Simulation summary

compound, symmetry, system, method, remark, result
Sn2MgO3, No. 59, "neutral O_i defect, supercell size: 24 atoms", HSE06+D3(BJ), -, calculated widest gap in the density of states around EF 2.085 eV; calculated occupied-unoccupied gap 2.085 eV
K3ScV2O8, P-3m1, "neutral O vacancy (2-fold site), 42-atom cell", HSE06 hybrid DFT, "doubtful: a hybrid seldom loses a moment, so this one has probably kept a false state from its start", calculated widest gap in the density of states around EF 2.987 eV; calculated occupied-unoccupied gap 1.857 eV; net spin magnetic moment per cell 0.000 Bohr magnetons; largest single-site spin moment (m_max) 0.000 Bohr magnetons
Ga2Al5P7, R3m, "As substituting for P (site 5 of 7), 1 in 21", N12, -, calculated widest gap in the density of states around EF 1.770 eV; calculated occupied-unoccupied gap 1.770 eV
ZnBa3O4, No. 167, -, GGA-PBEsol, -, calculated widest gap in the density of states around EF 2.057 eV; calculated occupied-unoccupied gap 2.057 eV
K2NiF4-type dicalcium silicate, No. 139, "Ni_Ca defect, doped with 10% nickel", HSE06 hybrid DFT, -, calculated widest gap in the density of states around EF 4.139 eV; calculated occupied-unoccupied gap 4.139 eV; net spin magnetic moment per cell 2 Bohr magnetons; largest single-site spin moment (m_max) 1.752 Bohr magnetons
LT-PtTiGe, -, "Gd_Ti defect, 1 in every 8 substituted", GGA-PBEsol, -, calculated widest gap in the density of states around EF 0.716 eV; calculated occupied-unoccupied gap 0.000 eV
AlTl2NaF6, No. 225, -, DD-RSH-CAM, -, calculated widest gap in the density of states around EF 7.430 eV; calculated occupied-unoccupied gap 7.430 eV
Na3Rb2Br5, No. 12, "neutral V_Rb defect, supercell size: 30 atoms", GGA-PBEsol, -, calculated widest gap in the density of states around EF 3.996 eV; calculated occupied-unoccupied gap 0.000 eV
calcium metagermanate wollastonite, -, "Cu_Ge defect (site 2 of 3), 1 in every 6 substituted", HSE06 hybrid DFT, -, calculated widest gap in the density of states around EF 2.595 eV; calculated occupied-unoccupied gap 2.029 eV; net spin magnetic moment per cell 3 Bohr magnetons; largest single-site spin moment (m_max) 1.085 Bohr magnetons
Hg5SSeTe3, No. 8, -, r2SCAN0, -, calculated widest gap in the density of states around EF 0.594 eV; calculated occupied-unoccupied gap 0.594 eV
Ti3Si4C7, R3m, "Al substituting for Si (site 4 of 4), 8.33% Al", DFT-LDA, -, calculated widest gap in the density of states around EF 0.642 eV; calculated occupied-unoccupied gap 0.000 eV
Sn2SiGeO8, No. 5, -, HSE06@PBE, -, calculated widest gap in the density of states around EF 4.473 eV; calculated occupied-unoccupied gap 4.473 eV